Computed values

In3GaN4 in I-42m, start: HSE06; GW (G0W0@HSE06); calculated energy gap 1.36 eV
CsLa2Ir2Si8 in Cmmm; r2SCAN meta-GGA; shear modulus of elasticity 34 GPa; elastic modulus (E) 85 GPa
CuZnGaSe3 in Cm; HSE06 hybrid DFT; net magnetization 0.00 μB/atom
ZrO(OH)2 in P21/c; DD-r2SCANH with spin-orbit coupling; lowest direct band-to-band transition energy minus band gap in DD-r2SCANH 0.07 eV